When C4 Ca2 Fe1 Mn3 (space group C2, no. 5) is calculated with r2SCAN meta-GGA (remark: doubtful: it includes the strain energy of another functional's geometry), the energy of mixing ΔE_mix (reference states: CaFe2C2 and CaMn2C2, both in space group Fddd) is 2.868 meV per atom. We ran r2SCAN meta-GGA on CaMnFeC2 (space group Fdd2) (remark: doubtful: it includes the strain energy of another functional's geometry) and found that its energy of mixing ΔE_mix (reference states: CaFe2C2 and CaMn2C2, both in space group Fddd) is 2.308 meV per atom.